Simulation summary

We ran HSE06+D3 on a nanosheet of HfZrSnSe6 in R3 (1L) and found that its calculated band gap is 0.8 eV.
When a neutral Rh-on-Hf antisite defect (Rh_Hf) in HfRh6Ga in P4/mmm (32-atom supercell) is calculated with HSE06, the electronic density of states near the Fermi level (within about 0.4 eV) is 0.570 states/eV per atom.
When a substitutional Sn impurity at the Mg site (Sn_Mg) in Mg2PdNi in P4/mmm (1/16 substitution) is calculated with optB86b-vdW, the electronic density of states near the Fermi level (within about 0.4 eV) is 0.409 states/eV per atom.
We ran r2SCAN+rVV10 on the Ba2RhNi(11-20) surface in R3m (d_slab = 4.2 Å) and found that its net magnetization is 0.2 Bohr magnetons per atom.
We ran PET-OMat-S (machine-learned potential) on Co2Ga3Sn in Fmm2 and found that its enthalpy of formation is -0.2 eV/atom.
When the InAl4As4Sb(11-20) surface in R3m (d_slab = 4.1 Å) is calculated with HSE06, the surface formation energy is 0.5 J m-2.
When a substitutional Ga impurity at the Zn site (Ga_Zn) in wurtzite-stannite CZGS in Pmn2_1 (doped with 25% gallium) is calculated with r2SCAN+D3(BJ), the calculated maximum gap around the Fermi energy is 0.575 eV and the calculated gap between the highest occupied and lowest unoccupied levels is 0.000 eV. When undoped Cu2ZnGeS4 (orthorhombic, Pmn21) is measured, the band gap is 2.1 eV.
We ran r2SCAN+D3(BJ)-ATM on the AuCu(101) surface in I4_1/amd (d_slab = 10.3 Å) and found that its electronic density of states near the Fermi level (within about 0.2 eV) is 0.293 states/eV per atom.
When the Rb3Li2I5(010) surface in Immm (d_slab = 6.1 Å) is calculated with r2SCAN, the IP is 5.7 eV.
We ran LDA on Ge3SSeTe in Cm and found that its mean atomic volume is 22 Å3/atom.
We ran MACE-MPA-0 (machine-learned potential) on a neutral Ca vacancy (V_Ca) (18-fold site) in CaPt5Sb in P-1 (42-atom cell, μ_i = μ_i(pure element)) and found that its E_f is 4.1 eV.
When the (100) surface of LaRh2SbAs in P4/nmm (6.6 Å film) is calculated with LDA, the E_vac − E_F is 4.2 eV.
When the tetragonal yttrium niobate(101) surface in I4_1/a (d_slab = 9.3 Å) is calculated with r2SCAN, the EA is 1.7 eV.
We ran vdW-DF3-opt2 on a substitutional As impurity at the S site (As_S) in roquesite (copper indium sulfide) (1/16 substitution) and found that its calculated gap between the highest occupied and lowest unoccupied levels is 0.000 eV.
We ran r2SCAN on a substitutional Sb impurity at the Cu site (Sb_Cu) in CuInTe2 (copper indium telluride) in I-42d (1/8 substitution) (remark: doubtful: the moment doesn't fit the electron count, so bands are partly filled on this k-mesh) and found that its net magnetic moment of the simulation cell (spin only) is 0.502 Bohr magnetons and its maximum spin magnetic moment on a single atom is 0.089 Bohr magnetons.
We ran HSE06 on the Y3Au2Zn(110) surface in P4/mmm (d_slab = 12.6 Å) and found that its calculated band gap is 0.0 eV.